formula & space group & functional & net magnetization [μ_B/atom] \\
\hline
V(SH)S & P2₁/m, monoclinic & r2SCAN+rVV10 & 0.00 \\